compound  space group  system  functional  remark  result
orthorhombic NiAl2  #71  (001)-oriented surface, thickness t = 12.0 Å  r2SCAN  -  density of states within about 0.2 eV of the Fermi level 0.466 states/eV per atom
palladium (Pd)  -  (001) thin film, thickness ~10 Å, Cu replacing the outermost Pd atoms  PBEsol  -  density of states within about 0.2 eV of the Fermi level 1.173 states/eV per atom
orthorhombic Ti2CSi  #31  -  PBEsol  -  density of states within about 0.2 eV of the Fermi level 0.387 states/eV per atom
MoP2  Cmc21  (010) surface, 16.7 Å film  PBE  -  density of states within about 0.2 eV of the Fermi level 0.229 states/eV per atom
Ca2Au2Pb  P4/mbm  -  PBE  -  density of states within about 0.2 eV of the Fermi level 0.408 states/eV per atom
delafossite PtCoO2  -  (11-20)-oriented surface, thickness t = 7.0 Å  r2SCAN  -  density of states within about 0.2 eV of the Fermi level 0.307 states/eV per atom; spin polarisation near the Fermi level 58.02 %; largest spin moment on one atom 2.235 μB
monoclinic Fe4Co  #15  (001)-oriented surface, thickness t = 6.6 Å  PBEsol  doubtful  density of states within about 0.2 eV of the Fermi level 2.026 states/eV per atom
tetragonal Bi2Pd  #139  (100)-oriented surface, thickness t = 5.0 Å  PBE  -  density of states within about 0.2 eV of the Fermi level 0.578 states/eV per atom
rhombohedral HfTiC  #160  (11-20)-oriented surface, thickness t = 7.9 Å  LDA  -  density of states within about 0.2 eV of the Fermi level 0.916 states/eV per atom
orthorhombic aluminium antimonide (AlSb)  #63  (100)-oriented surface, thickness t = 10.9 Å  PBEsol  doubtful  density of states within about 0.2 eV of the Fermi level 0.452 states/eV per atom
β-ZrSi  Cmcm  (010) surface, 4.9 Å film  LDA  -  density of states within about 0.2 eV of the Fermi level 0.500 states/eV per atom
MnP-type platinum monogermanide  -  (010)-oriented surface, thickness t = 3.7 Å  LDA  -  density of states within about 0.2 eV of the Fermi level 0.332 states/eV per atom
B20 manganese monogermanide  -  (001)-oriented surface, thickness t = 4.7 Å  LDA  -  density of states within about 0.2 eV of the Fermi level 0.758 states/eV per atom; spin polarisation near the Fermi level -21.84 %; largest spin moment on one atom 2.646 μB
tetragonal NbCrN  #129  (100)-oriented surface, thickness t = 6.0 Å  LDA  -  density of states within about 0.2 eV of the Fermi level 0.832 states/eV per atom
orthorhombic Hf2ZrCN2  #44  (010)-oriented surface, thickness t = 6.8 Å  PBE  -  density of states within about 0.2 eV of the Fermi level 0.245 states/eV per atom
tetragonal ZrCrRu2  #123  (110)-oriented surface, thickness t = 8.9 Å  PBEsol  -  density of states within about 0.2 eV of the Fermi level 1.306 states/eV per atom; spin polarisation near the Fermi level 41.51 %; largest spin moment on one atom 2.425 μB
monoclinic PdNi5  #10  -  r2SCAN  -  density of states within about 0.2 eV of the Fermi level 1.240 states/eV per atom; spin polarisation near the Fermi level -76.79 %; largest spin moment on one atom 0.791 μB
C14 Laves phase NbFe2  #194  (10-10)-oriented surface, thickness t = 4.1 Å  LDA  -  density of states within about 0.2 eV of the Fermi level 1.524 states/eV per atom; spin polarisation near the Fermi level -27.06 %; largest spin moment on one atom 2.226 μB
rhombohedral yttrium monochloride (YCl)  #166  two-dimensional (2D) nanosheet, 2-layer-thick film  rev-vdW-DF2  -  density of states within about 0.2 eV of the Fermi level 1.635 states/eV per atom
gamma-zirconium monohydride  -  (101)-oriented surface, thickness t = 8.2 Å  PBE  -  density of states within about 0.2 eV of the Fermi level 0.868 states/eV per atom
TiGeSi  -  (010) thin film, slab thickness of about 9 Å, surface indexed in the ordered cell  WC  -  density of states within about 0.2 eV of the Fermi level 0.857 states/eV per atom
orthorhombic Ta2VC3  #71  (001)-oriented surface, thickness t = 4.7 Å  PBE  -  density of states within about 0.2 eV of the Fermi level 0.752 states/eV per atom
C54 TiSi2  Fddd  (010) surface, 10.2 Å film  revPBE  -  density of states within about 0.2 eV of the Fermi level 0.563 states/eV per atom
tetragonal TiGeSb  #129  (100)-oriented surface, thickness t = 3.7 Å  LDA  -  density of states within about 0.2 eV of the Fermi level 0.894 states/eV per atom